{"compound": "Y3SeS2", "space_group": "P-3m1, no. 164", "method": "r2SCAN", "E_form [eV per atom]": -2.2}
{"compound": "NaMgIn2Cl5", "space_group": "Cmc21, no. 36", "method": "r²SCAN+rVV10", "E_form [eV per atom]": -1.6}
{"compound": "ScPd6Al", "space_group": "P4/mmm, no. 123", "method": "r2SCAN", "E_form [eV per atom]": -0.7}
{"compound": "Na3Pr2SmSe6", "space_group": "C2/m, no. 12", "method": "r²SCAN+rVV10", "E_form [eV per atom]": -2.0}
{"compound": "CsAgBiBr6", "space_group": "C2", "method": "r²SCAN+rVV10", "E_form [eV per atom]": -0.9}
{"compound": "Ca5Ir2Zn5", "space_group": "C2/m, no. 12", "method": "r2SCAN", "E_form [eV per atom]": -0.3}
{"compound": "La4Co2Cu", "space_group": "Cmcm, no. 63", "method": "r2SCAN", "E_form [eV per atom]": 0.0}
{"compound": "La3Mg11", "space_group": "Immm, no. 71", "method": "r2SCAN", "E_form [eV per atom]": -0.1}
{"compound": "Pd6Au2Si", "space_group": "Amm2, no. 38", "method": "r2SCAN", "E_form [eV per atom]": -0.3}
{"compound": "Nb2Au", "space_group": "Fmmm, no. 69", "method": "r2SCAN", "E_form [eV per atom]": -0.2}
{"compound": "TlRa2LaCu2O7", "space_group": "Pmm2, no. 25", "method": "r2SCAN", "E_form [eV per atom]": -2.0}
{"compound": "Y3RhIrPtZn3", "space_group": "P-6, no. 174", "method": "r2SCAN", "E_form [eV per atom]": -0.8}